DFT results

compound & case & theory & remark & IR band intensity per simulation cell (electric field along the surface normal) [km/mol] \\
\hline
otherwise H-terminated Si(001)-2×1 & band of the rock of SiH3 bonded to Ge (2 modes per cell) at the reacting site after the step Si2H6(g) → SiH3* + SiH3* (at neighbouring atoms of two dimers in one row (bare Si and bare Ge)), lateral cell size 2.4 nm² & rev-vdW-DF2 & not checked against measurements; the product may have lower forms & 0.3 \\